DFT results

- V3O7 (space group Pmmn): DFT (r2SCAN) maximum site-projected spin moment 0.633 μ_B
- Sn2NiF6 (space group P-3): HISS maximum site-projected spin moment 1.813 μ_B
- Mn1 Sn4 Te5 (space group I4), (110) surface plane, 20.7 Å film: HSE12s (remark: not the ground state) maximum site-projected spin moment 4.742 μ_B
- Hf2TiVO8 (space group Pmmm): AK13 maximum site-projected spin moment 1.111 μ_B
- F6 K1 Os1 (space group R-3), (11-20) surface plane, 3.8 Å film: DFT (r2SCAN) maximum site-projected spin moment 2.286 μ_B
- Am1 Br1 O1, isolated sheet: hybrid DFT (HSE06) maximum site-projected spin moment 5.359 μ_B
- monoclinic wolframite-type CuWO$_{4}$, (010) surface plane, 16.6 Å film: hybrid DFT (HSE06) (remark: not the ground state; doubtful: two programs disagree under PBEsol) maximum site-projected spin moment 0.813 μ_B
- F8 Ni1 Pd2 (space group C2/m), (100) surface plane, 4.5 Å film: HISS (remark: not the ground state) maximum site-projected spin moment 0.953 μ_B
- F6 Mn1 Ti1 (space group Fm-3m), (001) surface plane, 7.9 Å film: DFT (r2SCAN) maximum site-projected spin moment 4.326 μ_B
- TmVO4 (space group I41/amd), (110) surface, 5.0 Å film: hybrid DFT (HSE06) maximum site-projected spin moment 1.957 μ_B
- Cr1 I1 Se1 (space group P2$_{1}$/m): r2SCAN+rVV10 maximum site-projected spin moment 3.094 μ_B
- Co1 F8 Mg2 Zn1 (space group P-1): DFT (PBEsol) maximum site-projected spin moment 2.552 μ_B, E$_{mix}$ (ref. Mg$_{3}$CoF$_{8}$ and Zn$_{3}$CoF$_{8}$, both C2/m) 0.454 meV atom⁻¹